DFT results

Within r2SCAN+rVV10, the reaction Si2H6(g) → SiH3* + SiH3* (dissociative adsorption) at the two atoms of one dimer (bare Ge and bare Ge) on otherwise H-covered Si(001)-2×1 (2.36 nm² cell) (remark: not checked against measurements) is found to have an E$_{ads}$ of the unreacted molecule (negative = bound) of -0.43 eV and a product energy referenced to the separated reactants of -2.25 eV.
The reaction Si-H* + HfCp(NMe2)3 → Si-NMe2* + HfH(C5H5)(NMe2)2 (ligand's swap with surface hydrogen) on dimerized Si(100)-(2×1), θ(H) = 1 ML, one H on every dimer atom (in-plane supercell area 1.18 nm²) was studied in ωB97M-V//r2SCAN+rVV10 (remark: not checked against measurements), where its E$_{ads}$ of the unreacted molecule (negative = bound) equals -0.81 eV, its reaction energy after desorption of the gaseous product, relative to the separated reactants equals 0.24 eV, its reaction energy from separated reactants to adsorbed products, before desorption equals -0.51 eV and its desorption energy E$_{des}$ (gaseous product) equals 0.75 eV.
Within rev-vdW-DF2//r2SCAN+rVV10, the etch step (*O)2Si(OH)2 + H2O(g) → (*O)Si(OH)3 + *OH (H2O breaking the Si-O back bond, with a neighbouring group of the surface as the proton's relay; once the site has reacted with 1 H2O) on OH-terminated amorphous SiO$_{2}$ (4.1 OH nm⁻²) (reacting Si initially has O nearest neighbors at 1.62, 1.63, 1.63 and 1.64 Å and loses its bond to the one at 1.64 Å, 1.45 nm² cell) (remark: not checked against measurements; one patch of a glass that a learned potential made; one site of one small amorphous model; the surface is metastable, as it has a lower form) is found to have an adsorption energy ΔE$_{ads}$ of the unreacted species (more negative = more strongly bound) of -0.74 eV, a relative energy of the product (separated reactants = 0) of -0.21 eV and a product energy relative to the separated reactants at the best site found of -0.55 eV.
Within r2SCAN+rVV10, the reaction SiCl2(g) + Cl* → SiCl3* (insertion in a surface bond) at a surface Ge atom on Cl/Ge(001)-(2×1) (in-plane supercell area 2.56 nm²) (remark: not checked against measurements) is found to have an E$_{ads}$ of the unreacted molecule (negative = bound) of -0.29 eV and a product energy referenced to the separated reactants of -2.24 eV.